Simulation summary

At the r²SCAN level, Y at the Σ3 (112)[1-10] symmetric tilt grain boundary of bcc Mo (one segregated atom for every 0.73 nm² of boundary) (remark: this method missed its lab check) shows a minimum segregation energy over all sites, relative to a substitutional site in bulk Mo (negative if bound) of -0.21 eV.